structure with 2 atomic layers of bcc tantalum (110) sandwiched between fcc iridium (111) leads, listed from the bottom up, matched at 6:5:6 surface cells, strained by up to 0.9%, each crystal's close-packed rows turned from the last one's by 19° then 19°, the two leads twinned | PBEsol + Landauer transport (remark: the same calculation in r2SCAN missed its lab check on sharp joins of pure metals; an idealized interface) | area-specific resistance: 1.29 fΩ m² | electron reflection coefficient R (mean): 71.1 % | Landauer conductance per unit area: 0.5534 ×10¹⁵ S/m²
rutile titania, cobalt interstitial defect, with the pure elements as reservoirs | r2SCAN with HSE06 band edges (remark: a lower state may be missing; not checked against measurements) | midgap formation energy: -1.18 eV | stable charge state q at midgap E_F: 3 e
a-In–Ga–Zn–O with cation ratio In:Ga:Zn = 5:1:3, Ga atom (bonded to 4 O at 1.81 to 1.92 Å), defect-free, quenched sample 3 | r2SCAN with semicore states (remark: such values missed their lab check; a learned potential made the glass) | C_Q(⁷¹Ga): 18.3 MHz
the reaction SiHCH3* → CH3* + SiH* on Mo(110) | r2SCAN+rVV10//rev-vdW-DF2 (remark: the same calculation in rev-vdW-DF2 missed its lab check) | activation barrier relative to the adsorbed reactant: 1.11 eV
non-crystalline InGaZnO4, O atom (bonded to 2 Ga and 1 Zn; 3.49 Å from the defect) at an O vacancy (charge 0; the missing O was bonded to 1 In, 1 Ga and 2 Zn; nearest metals In at 1.7 Å, Ga at 1.7 Å, Zn at 2.4 Å, Zn at 2.8 Å and In at 3.6 Å) | DFT (r2SCAN) (remark: such values missed their lab check; a learned potential made the glass) | ¹⁷O quadrupole coupling C_Q (eQV_zz/h): -5.07 MHz | quadrupolar asymmetry parameter η_Q: 0.77
BCl2* → BCl* + Cl* on Rh(211) | r2SCAN+rVV10//rev-vdW-DF2 (remark: not checked against measurements; the slab's lower magnetic state isn't used) | energy of reaction with all species adsorbed separately: -1.35 eV
CH2CHC* + O* -> CHCHC* + OH* on Co (0001) | rev-vdW-DF2 (remark: this method missed its lab check) | barrier height from the separately adsorbed reactants: 1.20 eV
dissociation of CHI into CI and H in the gas phase | r2SCAN-D4//ωB97X-D3(BJ) (remark: not checked against measurements; a ground state's spin is unsure) | bond dissociation energy D_0: 3.29 eV
transition state in the aqueous cleavage of the Si-H bond of SiH-H on an edge of a ten-atom cage cut from silicon and capped with H, as on a (100) face (a cluster model of silicon) by water, 3 further explicit waters, in pure water, direct path with no adduct; at this point: Si-O forms, Si-H breaks and 4 H transfers | B3LYP-D4/C-PCM | Si(central)–H(leaving) bond length: 1.701 Å | modulus of the imaginary frequency ω_i: 712 cm⁻¹ | Si···O distance for the bond being formed: 1.727 Å | entering group–reaction centre–leaving group angle: 82 °
TiN(111)/t-HfO2(100)/TiN(111) capacitor (P42/nmc film, Ti-terminated electrodes) under short-circuit boundary conditions, 8 cation planes thick, clamped to the polar phase's lattice, pseudocubic indices, fourfold axis in the plane along the polar phase's long axis, rock-salt TiN strained to fit the film, abrupt single-domain model | PBEsol with a finer k-mesh on r2SCAN+rVV10 geometries (remark: not checked against measurements) | energy difference ΔE with respect to the equivalent polar-film capacitor: 39 meV per formula unit
gas-phase ion-pair formation e⁻ + Mo(dmae) → Mo⁻ + dmae⁺ (rearranged) + e⁻, dmae: 2-dimethylaminoethoxo | CCSD(T)//ωB97X-D3(BJ) (remark: not checked against measurements) | thermochemical onset at 0 K: 7.50 eV
gas-phase dissociative ionization e⁻ + Me2CO → CH3C(O)CH2⁺ (rearranged) + H + 2 e⁻, parent molecule: acetone | r2SCAN-D4//ωB97X-D3(BJ) | thermochemical onset at 0 K: 10.82 eV
CH3CCC(CH3)O adsorbed on the Co/Si-terminated CoSi2(110) surface | rev-vdW-DF2 | change in zero-point energy upon adsorption: 0.06 eV | Bader charge on the adsorbate (net): -1.62 e | work function shift on adsorption at 1 adsorbate per 1.21 nm²: -0.58 eV | wavenumber of the stiffest harmonic adsorbate mode: 3040 cm⁻¹
gas-phase electron–SnClBr3 collision process yielding the SnBr3⁺ fragment ion, a neutral Cl atom and 2 free electrons | r2SCAN-D4//ωB97X-D3(BJ) (remark: not checked against measurements) | thermochemical onset at 0 K: 11.72 eV
cubic tungsten (W) in Im-3m, #229, nickel diffusion via vacancies, on W's site, paired with a vacancy of W | DFT (r2SCAN) (remark: this method missed its lab check on differences between solutes) | activation energy of diffusion with equilibrium vacancies: 5.10 eV | Q at fixed vacancy concentration: 1.50 eV
monoclinic hafnium dioxide in P2_1/c, #14, nitrogen interstitial defect, charge +2, spin 1/2, about C1 symmetry, nucleus: O with 4 Hf at 2.08 to 2.26 Å, 2.42 Å from the atom with the most spin | hybrid DFT (HSE06) | integrated p spin density inside the atomic PAW sphere: 0.016 electrons
the gas-phase dissociation AlH(NCO)⁻ → Al(NCO)⁻ + H | ωB97M-V//ωB97X-D3(BJ) (remark: not checked against measurements) | dissociation energy (T = 0 K): 3.00 eV
Si–O bond-breaking reaction of SiH(SiH3)2-OH (a cluster representing silicon) with HF in water, 3 further explicit waters, etchant at 1 mol/L, associative path | r2SCAN-D4/SMD//B3LYP-D4 (remark: this method missed its lab check) | Δ‡G at 25 °C (greatest increase from the reactants or any preceding local minimum): 52.7 kJ/mol | log10 k (Eyring, per bond, k in s⁻¹, 25 °C, 1 M etchant): 3.6
Ta at the coincidence interface of Ru(0001) with Al-terminated α-Al2O3(0001), one solute atom per 0.76 nm², matched at 3:1 surface cells, rotated by 30°, Al2O3 strained by -1.6% and -1.6% | DFT (PBEsol) (remark: the same calculation in r2SCAN missed its lab check; an idealized interface, with no sites tried inside the Al2O3; the cell's two interfaces act on each other across the thin layer; a lower structure may exist; a lower, rearranged form isn't counted) | Rice-Wang change in cleavage work per impurity atom (negative when embrittling), impurity left on the Ru side of the cleaved interface: 0.04 eV
(110)-stacked superlattice of SrO and BaO, both in the sodium chloride structure, 3 and 1 cation planes in turn, stress-free, space group Pmmm, pseudocubic axes a ≤ b | DFT (PBEsol) (remark: the same calculation in PBEsol on the r2SCAN+rVV10 structure missed its lab check) | aa component of the electronic dielectric tensor: 3.99 | ε_∞ along b: 3.99 | optical permittivity ε_∞ along c: 4.00
Na interstitial in a-MgAl2O4, Fermi level at mid-gap | r2SCAN+rVV10 on r2SCAN geometries (remark: not checked against measurements; a learned potential made the glass) | lowest-energy charge state: 1 e
tetragonal ZrGeSb in P4/nmm, #129, r2SCAN structure | HSE06 + Boltzmann transport with a constant mean free path (remark: not checked against measurements) | transverse Lorentz-force magnetoresistance Δρ/ρ (mean over three axes, B × MFP = 100 T nm): 1.3 % | transverse Lorentz-force magnetoresistance Δρ/ρ (mean over three axes, B × MFP = 1000 T nm): 42 % | orbital Δρ_∥/ρ_0 averaged over three axes at Bℓ = 100 T·nm: 0.61 % | orbital Δρ_∥/ρ_0 averaged over three axes at Bℓ = 1000 T·nm: 15 %
zinc-blende AlAs in F-43m, Si on As's site, charge -1, no free-carrier scattering, 1e20 defects/cm³ | r2SCAN + T-matrix and Boltzmann transport (remark: this method missed its lab check on dopants that give free carriers; the defect's scattering is probably a little low) | average phonon-defect relaxation rate 1/τ at 0.5 THz, force-constant change only: 0.0014 ns⁻¹ | average phonon-defect relaxation rate 1/τ at 1 THz, force-constant change only: 0.024 ns⁻¹ | average phonon-defect relaxation rate 1/τ at 1.5 THz, force-constant change only: 0.14 ns⁻¹ | average phonon-defect relaxation rate 1/τ at 2 THz, force-constant change only: 0.61 ns⁻¹ | average phonon-defect relaxation rate 1/τ at 3 THz, force-constant change only: 13 ns⁻¹ | average phonon-defect relaxation rate 1/τ at 4 THz, force-constant change only: 10 ns⁻¹
dissociative electron capture by gaseous SiClBr2 to give SiClBr⁻ and atomic bromine | CCSD(T)//ωB97X-D3(BJ) (remark: not checked against measurements) | thermochemical onset at 0 K: 0.77 eV